Formula; Symmetry; Case; Theory; Result
(001) cubic Ti2C surface; -; 6.4 Å thick film; DFT-PBEsol; "average nearest-neighbor distance ⟨d_NN⟩ 2.062 Å; geometric slab thickness excluding atomic radii 4.375 Å; minimum atomic pair distance r_min 2.042 Å"
triclinic As2S3; P-1; -; PBEsol+D3(BJ); electron effective mass 0.58 m_e